PBEsol run on Li1 Na1 Nb2 S4 (P-3m1, trigonal) finished: electron band mass = 0.55 m₀
rMS-RPBEl run on F6 Na2 Sn1 (P-31m, trigonal) finished: electron band mass = 0.75 m₀
LDA run on ZnHgWO4 (Cc) finished: electron band mass = 0.46 m₀
LDA run on O4 Rb1 Ta1 Tl2 (Cm, monoclinic) finished: electron band mass = 0.80 m₀
rVV10 run on Al1 Cl8 In1 Y2 (P-1, triclinic) (remark: doubtful) finished: electron band mass = 0.95 m₀
PBEsol run on Ba1 Ca1 S1 Se1 (P1, triclinic) (remark: doubtful) finished: electron band mass = 0.40 m₀
PBEsol run on Cs4 Li4 Po1 Te3 (I4mm, tetragonal) finished: electron band mass = 0.22 m₀
mBEEF run on As1 Mg2 P1 S6 (R3, rhombohedral) finished: electron band mass = 0.80 m₀
PBEsol run on Cl1 F6 Li1 (R-3, rhombohedral) (remark: doubtful) finished: electron band mass = 3.48 m₀
r2SCAN run on Bi1 K2 La1 S4 (P2/m, monoclinic) finished: electron band mass = 0.44 m₀
r2SCAN run on Ge1 S2 Se2 Si1 (C2, monoclinic) finished: electron band mass = 0.74 m₀
MVS run on InBr2I (P63/mmc) finished: electron band mass = 0.76 m₀